Formula & Symmetry & Case & Method & Electronic DOS in a window of about ±0.4 eV centered on the Fermi energy [states/eV per atom] \\
\hline
Hf6Fe5Ni & C2/m & Os substituting for Fe (site 2 of 3), 1 in 10 & EV93 & 0.631 \\
B1 S3 Te4 Y8 & R$\bar{3}$m & substitutional selenium impurity at the sulfur site, 1/6 substitution & DFT (PBEsol) & 0.331 \\